Calculated properties

Co2Cu3Al3 (Pmmm) was studied in DFT-HSE06, where its magnetic moment equals 0.39 Bohr magnetons per atom.
Within PBE0, MnAs2O6 (P-31m) (spins up-up-down) is found to have a magnetic moment of 0.19 Bohr magnetons per atom.